First-principles data

## bare Cu(111) surface, reaction AlMe2(OiPr) → AlMe(OiPr)* + Me* (AlMe2(OiPr) = isopropoxodimethylaluminium) at a full inhibitor layer of butanethiol (bound by BuSH → C4H9S* + ½ H2; 6.1 per nm²), 1.48 nm² cell
r2SCAN+rVV10 results
remark: not checked against measurements; from a constrained structure, not a true saddle; the inhibitors move aside, over an unknown barrier
TS energy relative to separated reactants: 4.28 eV
reaction barrier from the adsorbed state: 4.66 eV
transition-state destabilization by the inhibitor (positive if raised), inhibited minus uninhibited surface at their respective best sites: 5.52 eV

## amorphous In-Ga-Zn oxide (In:Ga:Zn = 1:1:4), Ga atom (neighbours O at 1.80, 1.82, 1.85 and 1.94 Å; nearest metal Zn at 2.67 Å; 3.08 Å from the defect) at an O vacancy (charge +2; the missing O was bonded to 2 Ga and 1 Zn; nearest metals Zn at 2.6 Å, Ga at 3.0 Å, Zn at 3.1 Å, Ga at 3.1 Å and In at 3.1 Å)
HSE06 ΔSCF on r2SCAN geometries results
remark: not checked against measurements; a learned potential made the glass; includes a lasting rearrangement of the glass; without the cell's charged background, about 0.2 eV higher per unit of positive charge
Ga 2p chemical shift in binding energy, referenced to the average of all Ga sites in the defect-free film: 0.17 eV

## gas-phase dissociative ionization e⁻ + MgCp(NCO) → Mg(NCO)⁺ + Cp + 2 e⁻
r2SCAN-D4//ωB97X-D3(BJ) results
remark: not checked against measurements
thermochemical threshold at 0 K: 11.28 eV

## the gas-phase dissociative electron attachment e⁻ + Rh(MeCp)(CO) → Rh(CO)⁻ + MeCp
r2SCAN-D4//ωB97X-D3(BJ) results
remark: not checked against measurements; a ground state's spin is unsure
thermochemical threshold at 0 K: 1.62 eV